Calculated properties

Formula	Symmetry	System	Method	Remark	Result
non-crystalline In–Ga–Zn oxide with [In]:[Ga]:[Zn] = 4:1:1	-	In atom (bonded to 5 O; 2.81 Å from the defect) at interstitial H (charge +1; as a hydroxyl; nearest metals Ga at 2.7 Å, In at 2.7 Å, In at 2.8 Å, In at 2.9 Å and In at 3.0 Å)	r2SCAN	such values missed their lab check, which had only other elements; a learned potential made the glass; includes a lasting rearrangement of the glass; the sign means little, as η is near 1	quadrupole coupling constant C_Q of ¹¹⁵In 209 MHz; EFG tensor asymmetry 0.91
SiBr₃CH₃(ads) on HfSi(210) (Si-term., b < c < a)	-	-	optB88-vdW//rev-vdW-DF2	the same calculation in rev-vdW-DF2 missed its lab check	adsorption energy ΔE_ads (exothermic negative) -0.98 eV; formation energy relative to CH₄(g), SiH₄(g), HBr(g) and H₂(g) -3.30 eV
amorphous In-Zn oxide (In:Zn = 2:1)	-	In atom (bonded to 6 O; 3.50 Å from the defect) at an O vacancy holding two H (charge +2; as one H on metal and a hydroxyl; the missing O was bonded to 1 In and 2 Zn; nearest metals Zn at 1.7 Å, In at 2.1 Å, Zn at 2.5 Å, In at 3.4 Å and In at 3.5 Å)	r2SCAN	such values missed their lab check, which had only other elements; a learned potential made the glass	quadrupole coupling constant C_Q of ¹¹⁵In -136 MHz; EFG tensor asymmetry 0.44
CH₃(ads) → CH₂(ads) + H(ads) on Al-terminated NiAl(100)	-	-	harmonic transition-state theory on optB88-vdW//rev-vdW-DF2	the same calculation in rev-vdW-DF2 missed its lab check on barriers	log10 of the rate constant of the forward reaction in s⁻¹ at 200 °C -0.7; log10 of the rate constant of the forward reaction in s⁻¹ at 300 °C 1.5; log10 of the rate constant of the forward reaction in s⁻¹ at 400 °C 3.0; log10 of the reverse reaction rate per site in s⁻¹ at unit coverages and 300 °C -0.7
β-phase Si₃N₄ (101̄0) surface with areal densities of 4.5 NH₂/nm² and 4.5 NH/nm²	-	band of the Si-N stretch of NH2 bonded to Si (2 modes per cell) at the reacting site after the step N-H* + Hf(NMe2)4 → N-Hf(NMe2)3* + HNMe2, lateral cell size 1.3 nm²	rev-vdW-DF2	not checked against measurements; the product may have lower forms	IR intensity per cell with the field normal to the surface 28 km/mol
m-phase HfO₂ (P21/c) containing barium at 3.12% and tantalum at 6.25% of all cations	-	no applied stress, one SQS realization with cell contents Hf₂₉Ta₂BaO₆₄	r2SCAN+rVV10	-	tr(ε^S)/3 (static, relative) 18.5; smallest eigenvalue of the static ε_r tensor at zero strain change 14.9; intermediate principal low-frequency dielectric constant at constant strain, ionic plus electronic 19.6; maximum principal static dielectric constant, strain-clamped 21.1
m-HfO₂	-	Si_Hf-Zr_Hf, charge -1, spin 1/2, about C1 symmetry, nucleus: Hf with 7 O at 2.03 to 2.24 Å, 3.46 Å from the atom with the most spin	r2SCAN on HSE06 geometries	-	net spin within the atom's Voronoi cell 0.010 electrons
the product complex of the gas-phase ligand exchange PtF6 + SiH2Cl2 → PtHF5 + SiHCl2F	-	triplet	ωB97X-D3(BJ)	-	length of the Pt–F bond that is cleaved in the reaction 3.21 angstrom; Mayer bond order of the Pt–F bond broken in the reaction 0.02; length of the Si–H bond that is cleaved in the reaction 3.19 angstrom; Mayer bond order of the Si–H bond broken in the reaction 0.00; platinum–hydrogen distance for the bond that the reaction forms 1.50 angstrom; Mayer bond index of the Pt-H bond that the reaction creates 0.88
the aqueous cleavage of the Si-O bond of SiF3-OZr(OH)3 (a cluster model of a silicate of Zr) by HF with H3O⁺	-	3 further explicit waters, etchant at 1 mol/L, its parts already together, associative path	PBE0-D3(BJ)/SMD//B3LYP-D4	this method missed its lab check; the change with temperature is unreliable; the metal has fewer neighbors than in many solids, so may react far more easily than its film; the metal may hold too few waters; forms with a further bridge, which can be much lower, were left out	lg(k/s⁻¹) per bond from Eyring theory at 80 °C and c(preassociated etchant) = 1 mol/L 6.5
Ni2Al3	P-3m1	free-standing 1.11 nm thick (10-10) film, 10 atomic layers, both faces Al-terminated	PBEsol on rescaled r2SCAN geometries	this method missed its lab check on elements' work functions	Φ 4.01 eV
amorphous InGaZnO₄ with a surface OH density of 6.9 nm⁻²	-	band of the O-H stretch of OH bonded to Ga (one mode per cell) at the reacting site after the step O-HfCl3* + H2O → O-HfCl2(OH)* + HCl (earlier: HfCl4 binds at O-H and loses Cl as HCl), lateral cell size 1.2 nm²	PBEsol	not checked against measurements; one small patch, and a learned potential made the glass; other bonds also changed, which the equation doesn't show; the product may have lower forms	IR intensity per cell with the field normal to the surface 14 km/mol
hexagonal NbN	P6̄m2, hexagonal	platinum diffusing interstitially	optB86b-vdW on r2SCAN geometries	not checked against measurements	activation energy for migration within the (001) plane 2.38 eV; migration barrier in all three dimensions 2.97 eV; formation energy of the highest transition state for Pt migration, referenced to bulk Pt 13.61 eV; energy of the true interstitial relative to the lowest-energy configuration, in which it occupies a host site 0.67 eV; interstitial migration energy E_m along a path that never takes a substitutional site 2.30 eV
Ir(111), with a quarter layer of O in fcc hollows (2×2)	-	band of the bend of CH bonded to two C and Ru (mixed with the skeletal bend at CH bonded to two C and Ru; the 6th highest in wavenumber of 7 such; 11 modes per cell) at the reacting site after the step RuCp2 → C10H9Ru* + H* (RuCp2 dissociates at a C-H bond of a ring), lateral cell size 1.0 nm²	rev-vdW-DF2	not checked against measurements; the product may have lower forms	IR intensity per cell with the field normal to the surface 9.9 km/mol
MgZnO₂ (Pmc2₁) containing 6.6×10²⁰ cm⁻³ Ge dopants on Zn sites (Ge occupancy of 3.12% of the Zn sites)	-	ordered-alloy crystal, periodically repeated neutral dopant, fixed undoped r2SCAN cell, mirror-only (m) site, no spin–orbit coupling	r2SCAN	not checked against measurements; another form is close in energy, and other methods may prefer it	shift caused by doping in the lowest of the levels split from the top of the valence band -0.210 eV; spectral weight w of the lowest-lying state split from the VB edge 15 %; doping-induced shift of the second-lowest sublevel of the split valence band edge -0.031 eV; share of the valence-band-edge spectral weight in the second-lowest split level 44 %; ΔE on doping of the third-lowest level into which the VB edge splits 0.112 eV; SW of the third-lowest valence-band-edge sublevel 34 %
TaCl₅ on CH₃-covered, Al-terminated Al₃Ta(110) (CH₃ coverage 7.2 nm⁻²)	-	simulation cell of 1.4 nm² in the surface plane	r2SCAN+rVV10//rev-vdW-DF2	the same calculation in rev-vdW-DF2 missed its lab check on clean surfaces; an adsorbed state may be short-lived; the layer has a lower arrangement that the search missed; it binds differently on the clean surface	coverage-induced change in adsorption energy from the clean surface (positive if weaker) 1.93 eV
tetragonal IrO₂	P4₂/mnm, tetragonal	Arᵢ defect, preferred site, Ar with 6 O and 6 Ir as neighbors, referenced to gas-phase Ar	r2SCAN	not checked against measurements	heat of solution without zero-point correction 9.21 eV; zero-point-corrected energy of solution ΔE_sol 9.27 eV